Simulation summary

HSE06 on r2SCAN+rVV10 geometries run on anatase TiO2 with 7 Sn for Ti in 8 formula units, one quasi-random cell, stress-free (remark: the same calculation in r2SCAN+rVV10 missed its lab check; these methods wrongly put other TiO2 phases below rutile) finished: energy relative to the rutile phase = 156.8 meV per formula unit
GGA-PBEsol run on Al-doped anatase TiO2 with 1 Al on the Ti sublattice and 1 Li at interstitial sites per 16 f.u., fully optimized lattice, most stable atomic arrangement found (remark: the same calculation in r2SCAN+rVV10 missed its lab check; the rutile cell can't hold a distortion that may lower it; these methods wrongly put other TiO2 phases below rutile) finished: energy relative to the rutile phase = -65.1 meV per formula unit
r2SCAN+rVV10 run on brookite TiO2 with 6 Sn for Ti in 8 formula units, one quasi-random cell, stress-free (remark: this method missed its lab check; these methods wrongly put other TiO2 phases below rutile; the brookite cell's phonons weren't tested) finished: energy relative to the rutile phase = 133.7 meV per formula unit
DFT-LDA run on 8-formula-unit cell of α-PbO2-phase TiO2 containing 2 Y and 1 Mo in place of Ti atoms, fully optimized lattice, most stable atomic arrangement found (remark: the same calculation in r2SCAN+rVV10 missed its lab check; the α-PbO2-type cell is partly reconstructed; these methods wrongly put other TiO2 phases below rutile; the α-PbO2-type cell's phonons weren't tested) finished: energy relative to the rutile phase = -229.8 meV per formula unit